Calculated properties

When a Sn-on-P substitution (site 1 of 2) in AlGa2N2P (Cm) (substitution level 1/6) is calculated with SCAN (remark: doubtful), the total spin magnetic moment of the cell is 0.407 μB and the largest single-site spin moment (m_max) is 0.057 μB.
We ran GGA-PBE on a Pb-on-In substitution (site 4 of 7) in In7As2Sb5 (R3m) (4.76% Pb substitution) (remark: doubtful) and found that its total spin magnetic moment of the cell is 0.097 μB and its largest single-site spin moment (m_max) is 0.010 μB.
We ran r²SCAN on the neutral S vacancy (4-fold site) in a sheet of TiS3 (32 atoms/cell) and found that its total spin magnetic moment of the cell is 1.992 μB and its largest single-site spin moment (m_max) is 0.286 μB.
When a Sb-on-Mg substitution (site 1 of 2) in Mg3H4O5 (P-3m1) (substitution level 1/12) is calculated with GGA-PBEsol, the total spin magnetic moment of the cell is 1 μB and the largest single-site spin moment (m_max) is 0.734 μB.
We ran GGA-PBE on a neutral Zn vacancy in ZnO (Immm) (under -1% of biaxial strain in the (110) plane, 32-atom cell) and found that its total spin magnetic moment of the cell is 1.929 μB and its largest single-site spin moment (m_max) is 0.083 μB.
When the neutral Mg vacancy (site 1 of 3) in MnMgTe2 (P3m1) (36 atoms/cell) is calculated with PW91+U, the total spin magnetic moment of the cell is 43 μB and the largest single-site spin moment (m_max) is 4.582 μB.
We ran RPBE+D3 on neutral Ga on the P site (site 3 of 4) in Ga3InP4 (R3m) (32 atoms/cell) and found that its total spin magnetic moment of the cell is 0.083 μB and its largest single-site spin moment (m_max) is 0.010 μB.
We ran SCAN on Ta substituting for Os in pyrite-type OsS2 (Pa-3) (12.5% Ta) (remark: doubtful: the moment doesn't fit the electron count, so bands are partly filled on this k-mesh) and found that its total spin magnetic moment of the cell is 1.172 μB and its largest single-site spin moment (m_max) is 0.635 μB.
When a neutral As vacancy in wurtzite AlAs (P63mc) (48-atom cell) is calculated with PBE+D3(BJ), the total spin magnetic moment of the cell is 0.999 μB and the largest single-site spin moment (m_max) is 0.115 μB.
We ran LDA on a Sb-on-Cd substitution in hexagonal CdCsBr3 (substitution level 1/6) (remark: doubtful: the moment doesn't fit the electron count, so bands are partly filled on this k-mesh) and found that its total spin magnetic moment of the cell is 0.750 μB and its largest single-site spin moment (m_max) is 0.574 μB.
We ran PBE+D3 on an Al-on-Si substitution (site 3 of 3) in Sn2GeSi3N8 (Pm) (substitution level 1/6) (remark: doubtful: the moment doesn't fit the electron count, so bands are partly filled on this k-mesh) and found that its total spin magnetic moment of the cell is 0.776 μB and its largest single-site spin moment (m_max) is 0.165 μB.
When the neutral W vacancy (site 3 of 3) in W2S3Se (P-6m2) (36 atoms/cell) is calculated with r2SCAN+rVV10 (remark: doubtful: the moment doesn't fit the electron count, so bands are partly filled on this k-mesh), the total spin magnetic moment of the cell is 0.724 μB and the largest single-site spin moment (m_max) is 0.094 μB.
When Sn substituting for In in InGaAl2O6 (R3) (1 in 4) is calculated with LDA (remark: doubtful), the total spin magnetic moment of the cell is 0.479 μB and the largest single-site spin moment (m_max) is 0.152 μB.
When Nb substituting for Ti in NaLaTi2O6 (I-42m) (25% Nb) is calculated with LDA (remark: doubtful), the total spin magnetic moment of the cell is 0.000 μB and the largest single-site spin moment (m_max) is 0.000 μB.
When the neutral Mn vacancy in MnO (R-3m) (28 atoms/cell) is calculated with GGA-PBEsol, the total spin magnetic moment of the cell is 3 μB and the largest single-site spin moment (m_max) is 3.903 μB.
We ran PW91 on a neutral As self-interstitial in zincblende GaAs (F-43m) (32 atoms/cell) (remark: doubtful: the moment doesn't fit the electron count, so bands are partly filled on this k-mesh) and found that its total spin magnetic moment of the cell is 0.785 μB and its largest single-site spin moment (m_max) is 0.111 μB.
We ran PBEsol+D3(BJ) on a neutral P self-interstitial in Ga3PAs2 (Imm2) (30 atoms/cell) (remark: doubtful) and found that its total spin magnetic moment of the cell is 0.253 μB and its largest single-site spin moment (m_max) is 0.029 μB.
When a Sn-on-As substitution in LiAsF6 (R-3) (substitution level 1/4) is calculated with LDA, the total spin magnetic moment of the cell is 1 μB and the largest single-site spin moment (m_max) is 0.094 μB.
When a neutral As vacancy (site 2 of 5) in Ga3Al3As5Sb (P3m1) (48-atom cell) is calculated with PW91 (remark: doubtful: the moment doesn't fit the electron count, so bands are partly filled on this k-mesh), the total spin magnetic moment of the cell is 0.538 μB and the largest single-site spin moment (m_max) is 0.025 μB.
When a Ti-on-Fe substitution in R-phase FeBiO3 (substitution level 1/6) is calculated with GGA-PBE (remark: doubtful: the moment doesn't fit the electron count, so bands are partly filled on this k-mesh), the total spin magnetic moment of the cell is 4.309 μB and the largest single-site spin moment (m_max) is 3.695 μB.
We ran GGA-PBE on a Ca-on-Rb substitution in RbBr (Immm) (+3% biaxial strain in the (110) plane, 1/16 doping) (remark: doubtful) and found that its total spin magnetic moment of the cell is 0.114 μB and its largest single-site spin moment (m_max) is 0.003 μB.
We ran GGA-PBE on substitutional Co in hexagonal close-packed Ru (2.78% Co substitution) (remark: doubtful) and found that its total spin magnetic moment of the cell is 0.799 μB and its largest single-site spin moment (m_max) is 0.825 μB.
When a neutral F vacancy in KRbAgAlF6 (F-43m) (40-atom cell) is calculated with r²SCAN, the total spin magnetic moment of the cell is 1 μB and the largest single-site spin moment (m_max) is 0.153 μB.
When the neutral P vacancy (site 2 of 2) in Al3SbP2 (Cc) (36 atoms/cell) is calculated with mBJ, the total spin magnetic moment of the cell is 1 μB and the largest single-site spin moment (m_max) is 0.064 μB.